Simulation summary

DFT-r2SCAN predicts that HfO2 (P21/c) (baddeleyite structure, axes a < b < c, β = 100°, in shear on (101) along [010], other stresses relaxed) has a ΔV/V_0 at shear strain γ = 16.5% of 2.7 % and a ΔV/V_0 at shear strain γ = 17.5% of 3.2 %.

HSE06 on r2SCAN geometries gives a Ga atom (bonded to 4 O at 1.79 to 1.88 Å) in non-crystalline In–Ga–Zn oxide with [In]:[Ga]:[Zn] = 4:2:3 (defect-free, melt-quenched sample 2) (remark: such values missed their lab check; a learned potential made the glass) a ⁷¹Ga C_Q of -19.8 MHz.

r2SCAN + T-matrix and Boltzmann transport gives Be replacing Al (Be_{Al}) in aluminum nitride (-1 charge state, excluding phonon scattering by free carriers, isotropic average) (remark: this method missed its lab check on dopants that give free carriers; the defect's scattering is probably a little low) a lattice thermal conductivity at 300 K for a defect concentration of 1 × 10¹⁷ cm⁻³ of 344 W/mK, a phonon thermal conductivity at 300 K and a defect density of 1 × 10¹⁸ cm⁻³ of 343 W/mK, a κ_L at 300 K with 1 × 10¹⁹ defects/cm³ of 332 W/mK, a 300 K lattice thermal conductivity at a defect density of 1E20 cm-3 of 262 W/mK and a κ_L at 300 K with 1 × 10²¹ defects/cm³ of 130 W/mK.

r2SCAN+rVV10 gives one Cl2 molecule in sp²-bonded amorphous BN (static, min.-energy site, 1 cell, d(center–nearest atom) = 2.63 Å in pristine glass, min. contact d(Cl···N) = 2.40 Å) (remark: the glass is a bond-switching model; for the intact gas, which may also react with the glass) a molecular Bader charge of -0.17 e, a bond length r of the molecule of 2.048 Å, a max. atomic displ. (host atoms) of 0.29 Å and a strain energy E_strain of the host glass of 0.35 eV.

r2SCAN+rVV10//rev-vdW-DF2 gives the elementary step Mo(CH3)Cl3* + * → MoCl3* + CH3* on Mo(110) (remark: the same calculation in rev-vdW-DF2 missed its lab check; a bond is so stretched that an adsorbate may be little more than its pieces; further bonds break past the saddle; the top lies below the separated reactants or products) an activation energy from the adsorbed reactant of 0.10 eV.

LAK on r2SCAN geometries gives a Zn atom (neighbours O at 1.93, 2.03, 2.05 and 2.10 Å; H at 1.76 Å; nearest metal In at 3.02 Å; 1.76 Å from the defect) at interstitial H (charge 0; as H on metal; nearest metals Zn at 1.8 Å, Zn at 1.8 Å, In at 3.0 Å, In at 3.1 Å and Zn at 3.2 Å) in amorphous In-Zn oxide (In:Zn = 1:2) (remark: a learned potential made the glass; the structure isn't a minimum in HSE06; this form is never the stable one in HSE06) a s contribution to the local spin moment in the PAW sphere of -0.008 electrons, a p-projected spin density integrated over the atomic PAW sphere of -0.002 electrons and an on-site d spin population (PAW sphere) of 0.074 electrons.

r2SCAN+rVV10 gives Ca-substituted polar orthorhombic HfO2 with Ca on 3.12% of cation sites and 1.56% of the O sites vacant to compensate it ((111) film, -3% biaxial strain, one Hf31CaO63 SQS) a unit-cell volume per cation site of 32.16 Å³, a mean polar shift of the anions from ideal fluorite positions of 0.290 Å and an in-plane film stress, averaged over the two in-plane directions (tensile > 0) of -13.2 GPa.

r2SCAN-D4//ωB97X-D3(BJ) predicts that the unimolecular decomposition of GeF3Br(g) to GeF3(g) and Br(g) (remark: not checked against measurements) has a bond dissociation energy D_0 of 3.37 eV.

r2SCAN+rVV10//rev-vdW-DF2 gives H atom transfer from adsorbed CH3NH2 to the Si-terminated C54-TiSi2(111) surface, leaving CH2NH2* (remark: the same calculation in rev-vdW-DF2 missed its lab check; the barrier may be too low, as DFT didn't follow the whole path) an activation energy from the adsorbed reactant of 1.44 eV and an apparent activation energy relative to the gas-phase reactant of 0.50 eV.

DFT-HSE06 predicts that F on O's site in amorphous InGaZnO4 of low density (4.75 g/cm³) (at an O site originally bonded to Ga at 1.81 Å, In at 2.05 Å, In at 2.21 Å) (remark: a learned potential made the glass; not checked against measurements; one site in one model; may include the glass's own relaxation) has a (+/-) thermodynamic transition level below the conduction band edge of -0.27 eV.

DFT-HSE06 predicts that interstitial H atom in the vicinity of the a-ZrO2/a-Al2O3 interface (d = 0.6 Å from interface 1 into a-Al2O3, bonding: 1 O (q = +1), 1 Al + 1 Zr (q = -1)) (remark: one site in one model; the H stays a proton, with its electrons on the stack's own atoms) has a total spin moment in charge state 0 of 1 Bohr magnetons, a shortest bond distance from the H atom, to a neighbouring O, charge state 0 of 0.962 Å, an IAO charge of the H atom, charge state 0 of 0.40 e and a largest atomic Hirshfeld spin population, on Zr, charge state 0 of 0.44 Bohr magnetons.

transition-state theory with Eckart tunneling on PBE0-D3(BJ)//ωB97X-D3(BJ) gives the abstraction reaction InCl3 + H → InCl2 + HCl in the gas phase (remark: overstated, as the saddle lies below the reactants) a log10(k_∞/cm³ molecule⁻¹ s⁻¹) at 100 °C of -9.7, a log10(k_∞/cm³ molecule⁻¹ s⁻¹) at 200 °C of -9.8, a log10(k_∞/cm³ molecule⁻¹ s⁻¹) at 300 °C of -9.9 and a log10(k_∞/cm³ molecule⁻¹ s⁻¹) at 400 °C of -9.9.

rev-vdW-DF2 gives the band of the bend of OH bonded to Si (one mode per cell) at the reacting site after the step O-H* + RuCp2 → O-Ru(C5H5)* + CpH on hydroxylated (101) face of α-cristobalite SiO2 with 4.9 OH nm⁻² present as single silanols (lateral cell size 1.6 nm²) (remark: such values missed their lab check in r2SCAN+rVV10; the product may have lower forms) a vibrational frequency in the harmonic approximation of 1036 1/cm.

rev-vdW-DF2 gives the dissociation step *Ti(CH3)Cl → *TiCl + *CH3 on the (100) facet of TiN terminated by both N and Ti (remark: this method puts whole depositions too far uphill) a reaction energy with each species adsorbed separately of 1.48 eV.

r2SCAN+rVV10 predicts that Be-substituted polar orthorhombic ZrO2 with Be on 6.25% of cation sites and 3.12% of the O sites vacant to compensate it (unstressed, disorder represented by a single Zr30Be2O62 quasirandom cell) has a theoretical density of 5.732 g cm⁻³ and an effective polar phonon frequency of 313 1/cm.

DFT-HSE06 predicts that the F-F pair (F_{O}–F_{i}) in baddeleyite (zirconia) (global-minimum configuration found for each charge state) (remark: not checked against measurements) has a (0/-) thermodynamic transition level above the valence band edge of 5.17 eV, a pressure coefficient of ε(0/-1) − E_V of 11 meV/GPa and a pressure derivative of the (0/-1) level depth below the conduction-band minimum of -15 meV/GPa.